First-principles data

Compound; Symmetry; Case; Functional; E_form [eV]
ruthenium iridium oxide (RuIrO4); No. 113; neutral V_{O} center (next to 1 Ir and 2 Ru), 24-site supercell, all Δμ = 0 relative to the elemental phases; DFT-PBEsol; 3.89